HSE06 hybrid DFT gives a Ge atom (bonded to 4 O at 1.72 to 1.89 Å; 2.3 Å from the defect's centre; 2.2 Å into the amorphous GeO2 from the interface) at interstitial H (charge +1; 0.1 Å into the amorphous GeO2 from the interface) in a stack of GeO2/Ge(001) stack (remark: one small model of the interface) an IAO partial charge on Ge in the ground state of 1.66 e.